- ordered ScAgAl0.5Ga0.5 (Amm2): hybrid DFT (HSE06) density of states N(E) averaged over approximately E_F ± 0.4 eV 0.491 states/eV per atom
- Co1 Ni1 Pt2 (P4/mmm): DFT (r2SCAN) density of states N(E) averaged over approximately E_F ± 0.4 eV 0.775 states/eV per atom, spin polarization near the Fermi level -57.62 %, maximum phonon frequency at Γ (simulation cell) 247.7 cm⁻¹, highest spin magnetic moment among all atomic sites 2.219 Bohr magnetons
- Cu1 Sb3 Ti2 (P-4m2): hybrid DFT (HSE06) density of states N(E) averaged over approximately E_F ± 0.4 eV 0.478 states/eV per atom
- ordered Y3ZnAl1.5In0.5 (I4mm): DFT (r2SCAN) density of states N(E) averaged over approximately E_F ± 0.4 eV 0.501 states/eV per atom, maximum phonon frequency at Γ (simulation cell) 264.2 cm⁻¹, E_mix (ref. Y3ZnAl2 and Y3ZnIn2, both P4/mmm) 5.757 meV atom⁻¹